First-principles data

According to HSE, an O–vacancy defect pair (O_C–Va_Si) in 4H-silicon carbide (P63mc) (global-minimum configuration found for each charge state) (remark: not checked against measurements) has an acceptor ionization energy (0/−) of 2.00 eV, a d(E_T − E_V)/dp, 0/-1 level of 5 meV/GPa and a pressure derivative of the (0/-1) level depth below the conduction-band minimum of -2 meV/GPa.
At the HSE06-D3//r2SCAN+rVV10 level, HfI4 on amorphous HfO2 with 6.7 OH/nm² (adsorbed as the whole molecule, 0.84 per square nanometre) (remark: not checked against measurements; one small patch, and a learned potential made the glass) shows an E_ads (negative for stable adsorption) of -3.44 eV.
According to ωB97M-V/SMD//B3LYP-D4, the fifth transition state in the aqueous oxidation of the Si-Sn bond of SiF3-SnH3 (a cluster model of SiGeSn) by HO2⁻ (3 further explicit waters, etchant at 1 mol/L, multistep oxidation; at this point: H transfer) has a partial charge on the central Si from IAO population analysis of 2.02 e and a leaving Sn atom charge (IAO) of -0.18 e.
According to HSE06 on r2SCAN geometries, an O atom (bonded to 1 In, 1 Ga and 2 Zn; 2.82 Å from the defect) at an O vacancy (charge 0; the missing O was bonded to 2 Ga and 1 Zn; nearest metals Ga at 1.4 Å, Zn at 1.4 Å, Ga at 2.1 Å, Zn at 3.5 Å and Zn at 3.6 Å) in a-InGaZnO4 (cooling rate 3 K/ps) (remark: such values missed their lab check; a learned potential made the glass; the sign means little, as η is near 1) has a ¹⁷O C_Q of 1.79 MHz.
At the ωB97M-V//ωB97X-D3(BJ) level, gaseous AlCl2(NHMe) (name: dichloro(methylamido)aluminium) shows an IE_v of 9.52 eV.
According to r²SCAN, a N–Zn defect pair (N_O–Zn_Sn) in rutile tin dioxide (charge +3, atom: N with 2 O at 1.28 Å, part of the defect) has a ground-state Bader charge of N of 0.60 e.
At the GGA-PBEsol level, Na on Ga's site in zinc-blende GaAs (F-43m) (charge -2) (remark: its small supercell probably lowers the symmetry) shows a separation between the sodium atom and each of its 4 nearest arsenic atoms of 2.59 Å.
According to GGA-PBEsol, Hf-substituted perovskite SrTiO3 (1 Hf on Ti sites per 4 formula units) (pseudomorphic (110) layer, equibiaxial strain -2%, crystal symmetry P1, pseudocubic axis convention a ≤ b) (remark: not checked against measurements; for one orientation of the dopants) has a lattice parameter along the a axis of 3.925 Å, a b of 3.942 Å, a c-axis lattice constant of 3.863 Å, a volume per f.u. of 59.73 Å^3, a mean metal–anion–metal bridging angle between octahedra of 164.4 ° and a maximum deviation from 90° of the angles between lattice vectors of 2.0 °.
At the B2GP-PLYP-D3(BJ)//ωB97X-D3(BJ) level, the gas-phase dissociative ionization e⁻ + SnCl2(OtBu) → SnCl(OtBu) + Cl⁺ + 2 e⁻ (remark: not checked against measurements) shows a thermodynamic threshold energy at 0 K of 14.63 eV.
According to r2SCAN+rVV10, SiMe3Cl adsorbed on hydroxylated wurtzite ZnO(10-10), with 3.0 terminal OH, 3.0 bridging OH and 3.0 H2O per nm² (adsorbed as the whole molecule, 0.75 per square nanometre) (remark: at best metastable, as a reacted form is lower in r2SCAN+rVV10) has an E_def,surf of 0.03 eV, a molecular deformation energy on adsorption of 0.01 eV, an interaction energy of the deformed adsorbate and surface of -0.59 eV and an E_ads,nl (nonlocal dispersion part of the adsorption energy) of -0.33 eV.
According to HSE06 on r2SCAN geometries (VASP), Sn substituting for Ga at an intrinsic stacking fault (ISF) on (111) in gallium phosphide (F-43m) (q = +1) (remark: not checked against measurements; uncertain by about 0.005 eV from the potential step across the fault) has a dopant segregation energy at the site closest to the fault plane, taken from the side of the polar fault with the lower dopant energy, negative values meaning segregation is favored of -0.030 eV.
At the r²SCAN level, calcium- and tin-codoped wurtzite AlN, with 8.33% and 8.33% of cation sites occupied, respectively (unstressed, disorder represented by a single Al40Ca4Sn4N48 quasirandom cell) (remark: not checked against measurements) shows a cell parameter a of 3.195 Å and a c-axis lattice parameter of 5.098 Å.